First-principles data

When RhHF5 adsorbed on Rh(111) is calculated with rev-vdW-DF2, the net atoms-in-molecules (AIM) charge of the adsorbate is -1.43 e, the ΔΦ<sub>ads</sub> at an area of 1.01 nm² per adsorbate is 1.57 eV and the upper end of the adsorbate's harmonic vibrational spectrum is 1263 1/cm. We ran r²SCAN+rVV10 on ZrI<sub>4</sub> on hydroxylated α-cristobalite SiO<sub>2</sub>(101) with 4.9 Q3 silanols per nm² (0.61 intact molecules per nm²) and found that its net QTAIM charge of the adsorbate is 0.05 e and its adsorption-induced vacuum level shift is 0.39 eV. When EtOH adsorbed on Ge(100)-(2×1), with one OH and one H on each dimer, and every OH on the same side of the row (coverage 0.78 per nm², intact) is calculated with r²SCAN+rVV10, the net QTAIM charge of the adsorbate is 0.00 e and the adsorption-induced vacuum level shift is 0.09 eV. We ran rev-vdW-DF2 on SiHF<sub>2</sub> on the (111) surface of iridium and found that its net atoms-in-molecules (AIM) charge of the adsorbate is 0.39 e, its ΔΦ<sub>ads</sub> at an area of 1.03 nm² per adsorbate is 0.35 eV and its upper end of the adsorbate's harmonic vibrational spectrum is 2151 1/cm. We ran rev-vdW-DF2 on CCHCHC on the (110) surface of tungsten and found that its net atoms-in-molecules (AIM) charge of the adsorbate is -1.97 e, its ΔΦ<sub>ads</sub> at an area of 1.14 nm² per adsorbate is -0.25 eV and its upper end of the adsorbate's harmonic vibrational spectrum is 3036 1/cm. We ran rev-vdW-DF2 on CH adsorbed on Ru(0001) precovered with 5.9 N per nm² (1.02 nm² cell) and found that its net atoms-in-molecules (AIM) charge of the adsorbate is -0.40 e, its work function shift upon adsorption is -0.15 eV and its upper end of the adsorbate's harmonic vibrational spectrum is 3017 1/cm. We ran rev-vdW-DF2 on MoCp(CO)(NO) adsorbed on Mo(110) precovered with 11.4 O per nm² (1.75 nm² of surface per periodic cell) (remark: the layer rearranges into a higher form than its reference, and a lower one may exist; the layer has a lower arrangement that the search missed) and found that its net atoms-in-molecules (AIM) charge of the adsorbate is -0.93 e, its work function shift upon adsorption is -0.77 eV and its upper end of the adsorbate's harmonic vibrational spectrum is 3156 1/cm. When HCOOH adsorbed on Si0.5Ge0.5(100)-(2×1), with one Cl on each dimer atom (coverage 0.82 per nm², intact) is calculated with r²SCAN+rVV10 (remark: one random arrangement of the alloy), the net QTAIM charge of the adsorbate is -0.03 e and the adsorption-induced vacuum level shift is -0.34 eV.